{"compound": "cubic K2TaSbO6", "space_group": "Fm-3m, cubic", "method": "PBE+U", "remark": "doubtful", "reciprocal of the direction-averaged inverse hole effective mass [m_e]": 1.431}
{"compound": "trigonal scandium copper indium oxide (ScCu2InO4)", "space_group": "P-3m1, trigonal", "method": "PBE", "remark": "doubtful", "reciprocal of the direction-averaged inverse hole effective mass [m_e]": 2.869}
{"compound": "rhombohedral LiSbOSe", "space_group": "R3m, rhombohedral", "method": "vdW-DF-C09", "reciprocal of the direction-averaged inverse hole effective mass [m_e]": 0.632}
{"compound": "rhombohedral barium scandium hafnium oxide (BaSc2HfO6)", "space_group": "R32, rhombohedral", "method": "r2SCAN+rVV10", "remark": "doubtful", "reciprocal of the direction-averaged inverse hole effective mass [m_e]": 0.965}
{"compound": "B12GeC2", "space_group": "Cm", "system": "+1.2% uniaxial strain along [001]", "method": "rev-vdW-DF2", "remark": "doubtful", "reciprocal of the direction-averaged inverse hole effective mass [m_e]": 0.694}
{"compound": "rhombohedral ordered Ge1.5Si1.5N4", "space_group": "R3, rhombohedral", "system": "+4.5% shear strain between [0001] and [11-20]", "method": "PBEsol", "remark": "doubtful", "reciprocal of the direction-averaged inverse hole effective mass [m_e]": 1.226}
{"compound": "orthorhombic strontium scandium hafnium oxide (SrSc2HfO6)", "space_group": "Imm2, orthorhombic", "system": "+1.5% biaxial strain in the (001) plane", "method": "PBE", "reciprocal of the direction-averaged inverse hole effective mass [m_e]": 1.290}
{"compound": "orthorhombic ordered Sn0.5Ge0.5S0.5Se0.5", "space_group": "Pmc21, orthorhombic", "method": "r2SCAN+rVV10", "reciprocal of the direction-averaged inverse hole effective mass [m_e]": 0.287}
{"compound": "lithium formate monohydrate (LiCH3O3)", "system": "-1.5% biaxial strain in the (001) plane", "method": "r2SCAN+rVV10", "reciprocal of the direction-averaged inverse hole effective mass [m_e]": 5.099, "strain energy Es [meV atom⁻¹]": 0.393, "average in-plane stress (tensile positive) [GPa]": -0.471}
{"compound": "rock-salt MgS", "space_group": "Fm-3m, cubic", "system": "+2.25% biaxial strain in the (111) plane", "method": "RPBE", "reciprocal of the direction-averaged inverse hole effective mass [m_e]": 0.517}
{"compound": "tetragonal ordered ScTa0.5Nb0.5O4", "space_group": "I-4, tetragonal", "system": "-3% biaxial strain in the (001) plane", "method": "r2SCAN", "remark": "doubtful", "reciprocal of the direction-averaged inverse hole effective mass [m_e]": 1.634, "strain energy Es [meV atom⁻¹]": 30.23}
{"compound": "CdZnS2", "space_group": "P3m1", "method": "PBE", "reciprocal of the direction-averaged inverse hole effective mass [m_e]": 0.419}
{"compound": "cubic Sr3PCl3", "space_group": "Pm-3m, cubic", "method": "PBEsol", "reciprocal of the direction-averaged inverse hole effective mass [m_e]": 0.394}
{"compound": "orthorhombic ordered Mg0.5Zn0.5S0.75Se0.25", "space_group": "Amm2, orthorhombic", "system": "+2% biaxial strain in the (100) plane, other dimensions held", "method": "PBE", "reciprocal of the direction-averaged inverse hole effective mass [m_e]": 0.507, "strain energy Es [meV atom⁻¹]": 7.179, "average in-plane stress (tensile positive) [GPa]": 2.576}
{"compound": "RbGaO2", "space_group": "Fd-3m", "system": "+1% biaxial strain in the (001) plane", "method": "PBEsol", "remark": "doubtful", "reciprocal of the direction-averaged inverse hole effective mass [m_e]": 2.008, "average in-plane stress (tensile positive) [GPa]": 0.564}
{"compound": "orthorhombic Sb2AsClI2", "space_group": "Pmc21, orthorhombic", "method": "PBE+D3(BJ)", "reciprocal of the direction-averaged inverse hole effective mass [m_e]": 0.793}
{"compound": "tetragonal CaMgNF", "space_group": "I-4m2, tetragonal", "method": "r2SCAN", "reciprocal of the direction-averaged inverse hole effective mass [m_e]": 0.908}
{"compound": "cubic NaLaHfSnO6", "space_group": "F-43m, cubic", "method": "LAK", "remark": "doubtful", "reciprocal of the direction-averaged inverse hole effective mass [m_e]": 1.422}
{"compound": "orthorhombic BiSeI", "space_group": "Pnma, orthorhombic", "method": "r2SCAN+rVV10", "reciprocal of the direction-averaged inverse hole effective mass [m_e]": 0.746}
{"compound": "monoclinic GaAl2BN4", "space_group": "Pm, monoclinic", "method": "LAK", "reciprocal of the direction-averaged inverse hole effective mass [m_e]": 0.764}
{"compound": "cubic BaTiO3", "system": "-4.5% biaxial strain in the (110) plane", "method": "PBE", "remark": "doubtful", "reciprocal of the direction-averaged inverse hole effective mass [m_e]": 0.560}
{"compound": "tetragonal ScAsO4", "space_group": "I-4, tetragonal", "method": "revPBE+D3(BJ)-ATM", "remark": "doubtful", "reciprocal of the direction-averaged inverse hole effective mass [m_e]": 4.842}
{"compound": "orthorhombic ordered Ge0.3Si0.7", "space_group": "Imm2, orthorhombic", "system": "-0.8% biaxial strain in the (001) plane", "method": "PBEsol", "remark": "doubtful: the gap is so narrow that the bands may be inverted", "reciprocal of the direction-averaged inverse hole effective mass [m_e]": 0.175}
{"compound": "trigonal scandium lutetium oxide (ScLuO3)", "space_group": "P3m1, trigonal", "method": "PBEsol", "remark": "doubtful", "reciprocal of the direction-averaged inverse hole effective mass [m_e]": 0.772}